Calculated properties

Task: estimate the rev-vdW-DF2 result for AlH3(N(CH3)3) adsorbed on Al-terminated θ-CuAl2(001) precovered with 8.2 Cl per nm² (1.46 nm² surface supercell) (remark: the surface itself rearranges).
Answer: shortest bond from adsorbate Al to surface Al 2.93 Å, d_min(H–Al), adsorbate H to surface Al 1.73 Å, aluminum–nitrogen bond length in the adsorbate 2.02 Å, carbon–nitrogen bond length in the adsorbate 1.49 Å and maximum Al-H bond length within the adsorbate 1.72 Å